Simulation summary

Q: What does optB88-vdW give for Ti4TaNbRu6 (Amm2) (remark: doubtful: it includes the strain energy of another functional's geometry)?
A: The enthalpy of mixing ΔH_mix from the Cmmm end members Ti2TaRu3 and Ti2NbRu3 is -0.424 meV/atom.